First-principles data

| crystal | case | method | remark | Γ-valley energy relative to the conduction band minimum in the undoped host [eV] | doping shift ΔE_Γ − ΔE_c of the CB valley at Γ relative to the band edge [eV] | undoped-host conduction valley offset from the CBM at 0.81 along Γ→X [eV] | doping-induced shift of the conduction band valley at 0.81 of the way from Γ to X relative to the band edge [eV] |
|---|---|---|---|---|---|---|---|
| Be-doped Ge (Fd-3m, 6.8×10²⁰ cm⁻³, 1.56 at.% substitutional Be) | neutral dopants arranged periodically, fixed undoped r2SCAN cell, without spin-orbit interaction, E_c evaluated at L | r2SCAN | not checked against measurements | -0.062 | 0.058 | 0.346 | -0.017 |